Simulation summary

Within r2SCAN+rVV10, NiSO₄·H₂O (C2/c, monoclinic) is found to have a density of 3.44 g/cm^3, an E_hull (compound itself excluded from the hull) of -33 meV/atom and a cohesive energy (E_coh) of 4.34 eV atom⁻¹. Experimentally, it has a density of 3.357 g/cm³ (monoclinic, 293 K, X-ray density, powder X-ray diffraction).
Within DFT (r2SCAN), ruthenium osmium oxide (RuOs₂O₆) (Pnnm, orthorhombic) is found to have a density of 10.04 g/cm^3, an E_hull (compound itself excluded from the hull) of 1 meV/atom, a cohesive energy (E_coh) of 5.51 eV atom⁻¹ and a DOS at the Fermi level of 0.33 per eV per atom.